Calculated properties

| formula | space group | case | functional | remark | result |
|---|---|---|---|---|---|
| TlGeF3 | P2_1/m | free-standing 2D crystal, 2-layer-thick film | rev-vdW-DF2 | - | ionization energy 6.1 eV |
| Y2AsPO8 | I-4m2 | - | DFT (LDA) | - | hole mass (harmonic mean over directions) 2.916 m_e; shear modulus (Hill average) 60.39 GPa; Young's modulus (Hill average) 160.7 GPa; highest zone-centre vibration of the computed cell 1027 cm⁻¹; Poisson's ratio (Hill average) 0.330; longitudinal speed of sound in a polycrystal 7.126 km/s |
| rock-salt RbCl | Fm-3m | (001) surface, 13.1 Å film | DFT (PBE) | doubtful: it includes the strain energy of another functional's geometry | surface energy 0.1 J/m² |
| TiTaNbC3 | I4mm | neutral C vacancy (next to 1 Nb, 4 Ta and 1 Ti), 30-atom cell, from the pure elements | PET-OMAD-S (machine-learned potential) | - | formation energy 0.7 eV |